Calculated properties

1. rhombohedral MgSc₂Au₄Al (space group R-3m), substitutional indium on the magnesium site (InMg), 1 in 4: r2SCAN+D3(BJ)-ATM DOS within ~0.4 eV of E_F 0.426 states/eV per atom
2. Ir3Rh, (111) film, about 9 Å thick, with Zr for the outermost Rh: DFT-PBEsol average nearest-neighbor distance ⟨d_NN⟩ 2.637 Å, out-of-plane distance between the outermost atoms 7.108 Å, minimum distance d_min from a substitution site to any atom in the rest of the slab 2.714 Å
3. IrN2 (space group P21/c): DFT-PBEsol V/N 9 A^3/atom
4. tetragonal ordered Si₀.₅Sn₀.₅(110) slab (space group P4₃22), 8.5 Å film, hydrogen-capped: DFT-HSE06 ionization potential (IP) 4.9 eV
5. monoclinic Ca₄IrCu (space group C2/c): DFT-PBEsol (remark: without LO-TO splitting) highest phonon wavenumber at q = 0 (without LO–TO splitting) 241 cm⁻¹
6. rhombohedral LiLa₂FeO₆ (space group R-3), substitutional sulfur on the oxygen site (SO), 8.33% S: DFT-HSE06 (remark: not the ground state) lattice parameter a 5.577 Å, cell parameter along the c axis 13.69 Å, average of the 2 shortest interatomic distances from the doping site 2.282 Å, atomic volume change ΔΩ/Ω_0 8.533 %
7. trigonal Zr₆NO (space group P-31c), neutral oxygen vacancy (VO), 32-atom cell, from the pure elements: DFT-HSE06 (remark: doubtful: it includes the strain energy of another functional's geometry) ΔE_f 6.0 eV
8. In2TeS (space group R3m): rVV10 (remark: without LO-TO splitting) highest phonon wavenumber at q = 0 (without LO–TO splitting) 219 cm⁻¹
9. rhombohedral Y₈GaP₃Se₄ (space group R-3m), substitutional chlorine on the selenium site (ClSe) (site 2 of 2), 1 in 8: PET-MAD-S 1.6 (machine-learned potential) ΔE_sub 0.5 eV
10. monoclinic Zn₂SiF₈ (space group C2/m): mBEEF calculated electronic band gap 5.6 eV
11. monoclinic Nb₂TiC₃ (space group C2/m), neutral titanium-on-niobium antisite (TiNb) (site 2 of 3), 36-atom cell: DFT-PBEsol DOS within ~0.4 eV of E_F 0.332 states/eV per atom
12. rhombohedral TaVCrC₂ (space group R3m): DFT-r2SCAN (remark: without LO-TO splitting) highest phonon wavenumber at q = 0 (without LO–TO splitting) 665 cm⁻¹
13. orthorhombic Y₅Ir₂Ga (space group Fmmm): vdW-DF DOS within ~0.4 eV of E_F 0.953 states/eV per atom
14. Mn2Sn3O8 (space group C2/m), N substituting for O (next to 3 Sn), 1 in 16: DFT-HSE06 calculated E_gap (HOMO-LUMO) 0.797 eV, net spin magnetization integrated over the cell 19 μ_B, maximum local spin moment 4.338 μ_B
15. Mg3Sc4Rh (space group P4/mmm): DFT-PBEsol C33 52.73 GPa, C44 52.78 GPa, maximum local spin moment 0.058 μ_B, Poisson's ratio (Hill) 0.329, isotropic aggregate V_P 4.967 km/s, transverse wave speed c_T in a polycrystalline solid 2.510 km/s
16. tetragonal Cr₄Al (space group I4/m): DFT-PBEsol C33 423.2 GPa, C44 124.6 GPa, Poisson's ratio (Hill) 0.271, isotropic aggregate V_P 7.785 km/s, transverse wave speed c_T in a polycrystalline solid 4.361 km/s, Debye temperature from elastic constants 637.4 K